First-principles data

Ag5CrCl8 (space group Cmmm) by r²SCAN+U => average volume per atom 23.6 Å³/atom
CoTlLiF₆ (space group P4₂nm) by r²SCAN+U shifted to the HSE06 gap => refractive index in the long-wavelength limit 1.61, ion-clamped dielectric constant 2.59, refractive index n (λ = 589 nm) 1.64, birefringence Δn at long wavelengths 0.051, birefringence (λ = 589 nm) 0.061, direct-transition absorption onset at α = 1 × 10⁴ cm⁻¹ 3.19 eV
Al₃LuC₃ (space group P6₃/mmc) by DFT (r2SCAN) => convex hull distance ΔE_hull 0.0 meV per atom, energy of cohesion 5.89 eV per atom, calculated density 5.73 g/cc
IrRu₂Y₃ (space group P4/mmm) by DFT (r2SCAN) => number of electrons in occupied 4d states per Y atom 2.0, Y 4d-band center vs. E_F (occupied states) -2.02 eV, number of electrons in occupied 4d states per Ru atom 7.5, Ru 4d-band center vs. E_F (occupied states) -1.40 eV, number of electrons in occupied 5d states per Ir atom 8.1, Ir 5d-band center vs. E_F (occupied states) -2.37 eV
Cs3Mo2O6F3 (space group P63/mmc) by r²SCAN+SOC => r2SCAN band gap with spin-orbit coupling 4.57 eV
Ru₂O₅ (space group C2/c) by hybrid DFT (HSE06) => hole effective mass along the heaviest direction 5.1 m0, m_h* (DOS) 5.4 m0, 300 K effective density of valence-band states N_V 3.2e+20 cm^-3
In₂Pd₄YBa (space group P6̄m2) by DFT (r2SCAN) => real part ε_1 of the complex permittivity for 633 nm light -3.3, imaginary relative permittivity (2nk) at 633 nm 8.9
C₄H₄Mo₂N₂O₆ (space group Pbca) by r²SCAN+rVV10 => bulk modulus −V(∂P/∂V) 46.5 GPa
AlGa₂Ni₄Sc (space group R3̄m) by DFT (r2SCAN) => ρ × λ (worst axis) 10.8 ×10⁻¹⁶ Ω m²
Sr3BiP (space group P21/c) by r²SCAN+rVV10 => electric field gradient V_zz at Bi -8.54 ×10²¹ V/m², asymmetry parameter of the electric field gradient at Bi 0.87, abs(C_Q) for Bi 87.1 MHz, highest nuclear quadrupole resonance frequency of bismuth 13.6 MHz, electric field gradient V_zz at P 2.28 ×10²¹ V/m², asymmetry parameter of the electric field gradient at P 0.91
WPd7 (space group I4/mmm) by DFT (r2SCAN) => average Bader volume per W atom 13.6 Å³, average Bader volume per Pd atom 15.1 Å³
SrNbP (space group P4/nmm) by r²SCAN+rVV10 => average interband contribution to Im(ε) in the 800–2500 nm range 15
Mn₂O₃F (space group Cmcm) by hybrid DFT (HSE06) => computed energy band gap 1.52 eV
Ag₆MgSb (space group P4/mmm) by DFT (r2SCAN) => electric field gradient V_zz at Mg -0.48 ×10²¹ V/m², asymmetry parameter of the electric field gradient at Mg 0.00, abs(C_Q) for Mg 2.29 MHz, highest nuclear quadrupole resonance frequency of magnesium 0.688 MHz, electric field gradient V_zz at Sb -13.5 ×10²¹ V/m², asymmetry parameter of the electric field gradient at Sb 0.00
AuAgSr₂ (space group Amm2) by DFT (r2SCAN) => interband part of Im ε(ω) at a photon energy of 0.5 eV 21, interband part of Im ε(ω) at a photon energy of 0.75 eV 40, interband part of Im ε(ω) at a photon energy of 1 eV 26, interband part of Im ε(ω) at a photon energy of 1.25 eV 17, interband part of Im ε(ω) at a photon energy of 1.5 eV 12, interband part of Im ε(ω) at a photon energy of 2 eV 9.2
GaAl2N3 (space group Cm) by DFT (r2SCAN) => hole mass along the b-axis 1.4 m0, effective hole mass along a direction 10° from the a axis 2.0 m0, hole eff. mass (10° from ab-plane normal) 3.2 m0
In₂Au₂Ca (space group P2₁/m) by DFT (r2SCAN) => number of electrons in occupied 5d states per Au atom 9.7, Au 5d-band center vs. E_F (occupied states) -5.08 eV, number of electrons in occupied 5s states per In atom 1.4, In 5s-band center vs. E_F (occupied states) -5.82 eV, number of electrons in occupied 5p states per In atom 2.4, In 5p-band center vs. E_F (occupied states) -3.15 eV
orthorhombic SiAs₂ by r²SCAN+rVV10 => electron effective mass parallel to the layers 0.24 m0, m_e* (DOS) 0.77 m0, CB effective density of states at room temperature 1.7e+19 cm^-3, energy offset of the second conduction band from the first 0.00 eV, valence-band hole effective mass 0.49 m0, hole mass m_h along the layers 0.38 m0
Y6Ag5 (space group Immm) by DFT (r2SCAN) => density of electronic states at ε_F 0.72 per eV per atom
Zn₅MgSr₁₂ (space group Immm) by DFT (r2SCAN) => number of electrons in occupied 3d states per Zn atom 10, Zn 3d-band center vs. E_F (occupied states) -7.25 eV
Ir₂Ga₄In₁₂O₁₅ (space group Pnn2) by r²SCAN shifted to the HSE06 gap => refractive index in the long-wavelength limit 2.50, ion-clamped dielectric constant 6.25, refractive index n (λ = 589 nm) 2.76, birefringence Δn at long wavelengths 0.158, birefringence (λ = 589 nm) 0.275, direct-transition absorption onset at α = 1 × 10⁴ cm⁻¹ 2.52 eV
In₂AuBa₆N (space group P2₁/c) by DFT (r2SCAN) => average volume per atom 40.0 Å³/atom
Ga₅ZnO₈ (space group F4̄3m) by DFT (r2SCAN) (remark: metallic, and in good metals electrons carry most of the heat) => ratio of bulk modulus to shear modulus 2.67, longitudinal acoustic velocity 6.84 km/s, transverse speed of sound 3.42 km/s, average sound velocity 3.83 km/s, T_Debye 519 K, minimum phonon thermal conductivity 1.6 W/(m·K)
Na2MgTeS4 (space group Imma) by DFT (r2SCAN) => electron effective mass m_e* along the a direction 0.16 m0, effective electron mass in the c direction 0.53 m0, conduction-band effective mass along b 0.63 m0